Computed values

## the gas-phase addition VOCl3 + SiH4 → V(SiH3)(OH)Cl3
transition-state theory with Eckart tunneling on PW6B95-D3(BJ)//ωB97X-D3(BJ) results
remark: not checked against measurements; may be far slower at low pressure
log10 k at 100 °C (high-pressure limit, k in cm³ molecule⁻¹ s⁻¹): -35.6
log10 k at 200 °C (high-pressure limit, k in cm³ molecule⁻¹ s⁻¹): -31.0
log10 k at 300 °C (high-pressure limit, k in cm³ molecule⁻¹ s⁻¹): -28.0
log10 k at 400 °C (high-pressure limit, k in cm³ molecule⁻¹ s⁻¹): -25.7

## the gas-phase reaction TiCl4 + cyclo[CH2SiH2CH2SiH2] → Ti(CH2SiH2CH2SiH2Cl)Cl3, second reactant: a molecular model of a carbosilane ring of two Si; surface modeled: a low-k organosilicate
transition-state theory with Eckart tunneling on CCSD(T)//ωB97X-D3(BJ) results
remark: not checked against measurements; another of the model's groups binds in the highest saddle, which may lie too low; its basis overbinds saddles with such heavy atoms, so the barrier is probably too low
log10 k at 100 °C (high-pressure limit, k in cm³ molecule⁻¹ s⁻¹): -33.0
log10 k at 200 °C (high-pressure limit, k in cm³ molecule⁻¹ s⁻¹): -29.1
log10 k at 300 °C (high-pressure limit, k in cm³ molecule⁻¹ s⁻¹): -26.6
log10 k at 400 °C (high-pressure limit, k in cm³ molecule⁻¹ s⁻¹): -24.8

## vapor-phase abstraction reaction of SiH(CH3)3 with hydrogen atoms producing Si(CH3)3 and H2
transition-state theory with Eckart tunneling on r2SCAN-D4//ωB97X-D3(BJ) results
remark: a lower saddle may exist
log10 k at 100 °C (high-pressure limit, k in cm³ molecule⁻¹ s⁻¹): -8.9
log10 k at 200 °C (high-pressure limit, k in cm³ molecule⁻¹ s⁻¹): -9.1
log10 k at 300 °C (high-pressure limit, k in cm³ molecule⁻¹ s⁻¹): -9.2
log10 k at 400 °C (high-pressure limit, k in cm³ molecule⁻¹ s⁻¹): -9.3

## homogeneous gas reaction in which Co(CH2CHCH2)(CO)3 and AlCl3 swap ligands to yield CoCl(CO)3 and Al(CH2CHCH2)Cl2
transition-state theory with Eckart tunneling on r2SCAN-D4//ωB97X-D3(BJ) (ωB97X-V for some structures) results
remark: not checked against measurements; needs a change of spin, so may be far slower; overstated, as the saddle lies below the reactants
log10 k_HPL (singlet pathway, T = 100 °C, k in cm³/molecule/s): -24.4
log10 k_HPL (singlet pathway, T = 200 °C, k in cm³/molecule/s): -20.6
log10 k_HPL (singlet pathway, T = 300 °C, k in cm³/molecule/s): -18.2
log10 k_HPL (singlet pathway, T = 400 °C, k in cm³/molecule/s): -17.1

## gas-phase reaction Ru(C2H5)Cp(CO) + cyclo[NHSiH2NHSiH2] → RuH(cyclo[NSiH2NHSiH2])(C2H5)Cp(CO), second reactant: a molecular model of a silazane ring of two Si; surface modeled: silicon nitride
transition-state theory with Eckart tunneling on PBE0-D3(BJ)//ωB97X-D3(BJ) results
remark: not checked against measurements; a structure keeps a stray imaginary mode
log10 k at 100 °C (high-pressure limit, k in cm³ molecule⁻¹ s⁻¹): -25.0
log10 k at 200 °C (high-pressure limit, k in cm³ molecule⁻¹ s⁻¹): -23.0
log10 k at 300 °C (high-pressure limit, k in cm³ molecule⁻¹ s⁻¹): -21.6
log10 k at 400 °C (high-pressure limit, k in cm³ molecule⁻¹ s⁻¹): -20.7

## the gas-phase ligand exchange Co(CH2CHCH2)(CO)3 + SiH2Cl2 → CoCl(CO)3 + SiH2ClCH2CHCH2
transition-state theory with Eckart tunneling on PBE0-D3(BJ)//ωB97X-D3(BJ) results
remark: not checked against measurements; needs a change of spin, so may be far slower
log10 of the high-pressure-limit rate constant (cm³ molecule⁻¹ s⁻¹) for the triplet pathway at 100 °C: -29.9
log10 of the high-pressure-limit rate constant (cm³ molecule⁻¹ s⁻¹) for the triplet pathway at 200 °C: -26.4
log10 of the high-pressure-limit rate constant (cm³ molecule⁻¹ s⁻¹) for the triplet pathway at 300 °C: -24.1
log10 of the high-pressure-limit rate constant (cm³ molecule⁻¹ s⁻¹) for the triplet pathway at 400 °C: -22.4

## the gas-phase reaction Al(CH3)3 + Si(OOH)(OSiH3)3 → Al(OOSi(OSiH3)3)(CH3)2 + CH4, second reactant: a molecular model of a hydroperoxide; surface modeled: silica
transition-state theory with Eckart tunneling on PBE0-D3(BJ)//ωB97X-D3(BJ) results
remark: not checked against measurements; another of the model's groups binds in the highest saddle, which may lie too low; overstated, as the saddle lies below the reactants
log10 k at 100 °C (high-pressure limit, k in cm³ molecule⁻¹ s⁻¹): -10.6
log10 k at 200 °C (high-pressure limit, k in cm³ molecule⁻¹ s⁻¹): -11.8
log10 k at 300 °C (high-pressure limit, k in cm³ molecule⁻¹ s⁻¹): -12.6
log10 k at 400 °C (high-pressure limit, k in cm³ molecule⁻¹ s⁻¹): -13.1

## gas-phase silylation Ir(acac)(cod) + Si2H6 → Ir(SiH3)(cod) + SiH3OC(CH3)(CHC(CH3)(O)), acac: acetylacetonate, cod: 1,5-cyclooctadiene
transition-state theory with Eckart tunneling on PBE0-D3(BJ)//ωB97X-D3(BJ) results
remark: not checked against measurements; a far lower saddle may exist
log10 k at 100 °C (high-pressure limit, k in cm³ molecule⁻¹ s⁻¹): -24.8
log10 k at 200 °C (high-pressure limit, k in cm³ molecule⁻¹ s⁻¹): -21.2
log10 k at 300 °C (high-pressure limit, k in cm³ molecule⁻¹ s⁻¹): -19.6
log10 k at 400 °C (high-pressure limit, k in cm³ molecule⁻¹ s⁻¹): -18.9

## protonolysis reaction Pt(CH2CHCH2)2(g) + CH3OH(g) → Pt(CH2CHCH2)(CH3O)(g) + CH3CHCH2(g)
transition-state theory with Eckart tunneling on ωB97M-V//ωB97X-D3(BJ) results
remark: this method missed its lab check on rates
log10 k at 100 °C (high-pressure limit, k in cm³ molecule⁻¹ s⁻¹): -23.3
log10 k at 200 °C (high-pressure limit, k in cm³ molecule⁻¹ s⁻¹): -21.4
log10 k at 300 °C (high-pressure limit, k in cm³ molecule⁻¹ s⁻¹): -20.1
log10 k at 400 °C (high-pressure limit, k in cm³ molecule⁻¹ s⁻¹): -19.1

## gas-phase ligand exchange Ir(CH2CHCHCH2)Cp + AlH3 → IrH(CH2CHCHCH2) + AlH2Cp
transition-state theory with Eckart tunneling on r2SCAN-D4//ωB97X-D3(BJ) results
remark: not checked against measurements; in ωB97M-V at 300 °C it's limited by the products' separation, so only an upper bound; one step's saddle wasn't found in DFT
log10 k at 100 °C (high-pressure limit, k in cm³ molecule⁻¹ s⁻¹): -27.0
log10 k at 200 °C (high-pressure limit, k in cm³ molecule⁻¹ s⁻¹): -22.7
log10 k at 300 °C (high-pressure limit, k in cm³ molecule⁻¹ s⁻¹): -19.9
log10 k at 400 °C (high-pressure limit, k in cm³ molecule⁻¹ s⁻¹): -17.9

## gas-phase reaction MoOCl4 + Si(OCH3)(OSiH3)3 → MoO(CH3O)Cl3 + SiCl(OSiH3)3, second reactant: a molecular model of a methoxy group; surface modeled: silica
transition-state theory with Eckart tunneling on r2SCAN-D4//ωB97X-D3(BJ) results
remark: not checked against measurements
log10 k at 100 °C (high-pressure limit, k in cm³ molecule⁻¹ s⁻¹): -25.0
log10 k at 200 °C (high-pressure limit, k in cm³ molecule⁻¹ s⁻¹): -23.4
log10 k at 300 °C (high-pressure limit, k in cm³ molecule⁻¹ s⁻¹): -22.2
log10 k at 400 °C (high-pressure limit, k in cm³ molecule⁻¹ s⁻¹): -21.4

## the gas-phase reaction SiCl(CH3)3 + Si(NH2)3 → Si(CH3)3 + SiCl(NH2)3, second reactant: a molecular model of a K centre, which is a threefold Si with an unpaired electron; surface modeled: silicon nitride
transition-state theory with Eckart tunneling on PW6B95-D3(BJ)//ωB97X-D3(BJ) results
remark: not checked against measurements
log10 k at 100 °C (high-pressure limit, k in cm³ molecule⁻¹ s⁻¹): -22.0
log10 k at 200 °C (high-pressure limit, k in cm³ molecule⁻¹ s⁻¹): -20.5
log10 k at 300 °C (high-pressure limit, k in cm³ molecule⁻¹ s⁻¹): -19.6
log10 k at 400 °C (high-pressure limit, k in cm³ molecule⁻¹ s⁻¹): -18.9